When MoFeP (Pnma) is calculated with PBE, the lattice constant a is 5.897 Å, the unit-cell edge length b is 3.668 Å and the lattice constant c is 6.719 Å.